Computed values

[HSE06] rhombohedral Al7Au3Ca (R-3c, no. 167): average DOS within approximately ±0.4 eV of the Fermi level = 0.304 states/eV per atom
[PBEsol] cubic InCo2Ta (Fm-3m, no. 225): volume per atom = 14.0 Å³ per atom
[r2SCAN] orthorhombic AlPtRuMo5 (Pmm2, no. 25): a-axis lattice constant = 4.918 Å, lattice constant b = 4.947 Å, c-axis length = 4.966 Å
[r²SCAN+D3(BJ)-ATM] tetragonal HgBeGeSe4 (I-4, no. 82), V_Ge^{0} defect, 35 atoms per supercell, pure elements as reference (remark: doubtful: it includes the strain energy of another functional's geometry): defect formation enthalpy ΔH_f = 4.68 eV
[rev-vdW-DF2] PtPd4Bi (C2/m), (100) surface, 9.3 Å film (remark: doubtful: it includes the strain energy of another functional's geometry): surface energy = 1.17 J/m²
[r²SCAN+D3(BJ)] monoclinic ordered SnS1.6Se0.4 (C2/m, no. 12), sheet, 2-layer stack (remark: doubtful): effective mass of electrons = 0.40 mₑ
[r2SCAN] rhombohedral Al2CuNi(11-20) surface (R3m, no. 160), t_film = 8.2 Å: work function = 4.30 eV
[LDA] monoclinic Sn2TaS6 (C2/m, no. 12) (remark: doubtful: it includes the strain energy of another functional's geometry): formation energy per atom = -0.69 eV atom⁻¹